Within DFT-r2SCAN, rhodochrosite (manganous carbonate) (+2% axial strain in the [0001] direction) is found to have a magnetic moment per atom of 0.0 μB/atom.
Within BEEF-vdW, UPdGa (P-62m) is found to have a magnetic moment per atom of 0.8 μB/atom.
VZrPt2S8 (P3m1) (at 1 GPa) was studied in HSE06+D3(BJ), where its magnetic moment per atom equals 0.1 μB/atom.
Within DFT-PBEsol, YbFeIn5 (P4/mmm, tetragonal) (remark: not the ground state; 4f moments left out) is found to have a magnetic moment per atom of 0.2 μB/atom.
Within MS-PBEl, Mn2IrIn (F-43m, cubic) (in the unit cell of Mn2CoIn) is found to have a magnetic moment per atom of 0.2 μB/atom.
Within DFT-r2SCAN, Ti6MoCo5 (Immm, orthorhombic) is found to have a magnetic moment per atom of 0.3 μB/atom.
AgCo4 (I4/m) (+3% biaxial strain in the (001) plane, other dimensions held) was studied in DFT-PBEsol, where its magnetic moment per atom equals 1.3 μB/atom.
Within SOGGA, Y3MoSe6 (R-3, rhombohedral) (remark: doubtful) is found to have a magnetic moment per atom of 0.2 μB/atom.